Compound & Space group & System & Theory & Density of states within about 0.4 eV of the Fermi energy [states/eV per atom] \\
\hline
GaIr2Y5 & Fmmm & substitutional La impurity at the Y site (3-fold site), site fraction 1/20 & r²SCAN & 0.886 \\